When Ga on Zn's site next to a vacancy of Zn in wurtzite ZnO (space group P63mc) (in its lowest form at each charge) is calculated with DFT-HSE06 (remark: not checked against measurements), the change in defect formation energy at -1.5% volumetric strain under hydrostatic deformation, charge state -1, Fermi level at the VBM is -1 meV, the change in defect formation energy at +1.5% volumetric strain under hydrostatic deformation, charge state -1, Fermi level at the VBM is -15 meV, the change in defect formation energy at -2% biaxial strain in the (001) plane for charge state -1, with the Fermi level at the VBM is -15 meV, the change in defect formation energy at +2% biaxial strain in the (001) plane for charge state -1, with the Fermi level at the VBM is -68 meV, the formation energy at -1% strain under [100] uniaxial stress relative to the unstrained crystal, charge state -1, energetically most favourable orientation, Fermi level at the valence band maximum is -15 meV and the formation energy at +1% strain under [100] uniaxial stress relative to the unstrained crystal, charge state -1, energetically most favourable orientation, Fermi level at the valence band maximum is -23 meV.